Crystal & Space group & Functional & Formation enthalpy [eV per atom] & experiment \\
\hline
Li4HgAs2 & P63/mmc & r2SCAN meta-GGA & -0.63 & - \\
NaDyS$_{2}$ & R$\bar{3}$m & r2SCAN meta-GGA & -2.16 & - \\
ZrCuSi$_{2}$ & P4/nmm & r2SCAN meta-GGA & -0.54 & - \\
ThAu$_{2}$Al$_{2}$ & P4/nmm & r2SCAN meta-GGA & -0.77 & - \\
Cs$_{2}$TiTeSe$_{2}$ & Cmcm & HSEsol & -1.35 & - \\
KAsO$_{2}$ & Pbcm & r2SCAN meta-GGA & -1.67 & - \\
MnTcBr$_{6}$ & P312 & r2SCAN+U & -0.77 & - \\
K2AgPdBr6 & P21/c & r2SCAN+rVV10 & -1.05 & - \\
NaEuPO$_{4}$ & I$\bar{4}$ & r2SCAN meta-GGA & -2.70 & - \\
URhSb & F$\bar{4}$3m & r2SCAN meta-GGA & -0.77 & - \\
Mn5O6 & C2 & r2SCAN meta-GGA & -1.90 & - \\
V4SeS3 & P63/mmc & r2SCAN meta-GGA & -1.23 & - \\
LaLu2Pt2 & P3m1 & r2SCAN meta-GGA & -1.08 & - \\
LuCu$_{2}$ScS$_{4}$ & Pc & r2SCAN meta-GGA & -1.52 & - \\
Ca(ClO$_{4}$)$_{2}$ & I$\bar{4}$m2 & r2SCAN meta-GGA & -0.67 & Ca(ClO4)2 (Pbca): formation enthalpy = -176.09 kcal/mol (298 K) \\
Ba$_{2}$ZnMoO$_{6}$ & Fm$\bar{3}$m & r2SCAN+U & -2.57 & - \\
TmBr$_{3}$ & R$\bar{3}$ & DFT (PBE) & -1.91 & formation enthalpy = -849 kJ/mol (298.15 K) \\
TlBAs$_{2}$ & I$\bar{4}$2d & r2SCAN meta-GGA & 0.15 & - \\
LiURuO$_{6}$ & P$\bar{3}$1c & r2SCAN+U & -2.24 & - \\
ZnTiN$_{2}$ & P6$_{3}$mc & r2SCAN meta-GGA & -1.01 & - \\
RbGaSb$_{2}$ & Cc & r2SCAN+rVV10 & -0.41 & - \\
Ni$_{3}$V$_{2}$S$_{6}$ & C2/m & r2SCAN meta-GGA & -0.69 & - \\
RbAu$_{3}$Se$_{2}$ & P$\bar{3}$m1 & DFT (PBEsol) & -0.37 & - \\
LuAlSi & Cmcm & DFT (PBE) & -0.58 & - \\